DFT results

NaLi2Bi (Fm-3m) by r²SCAN+rVV10 → ΔHf -0.60 eV/atom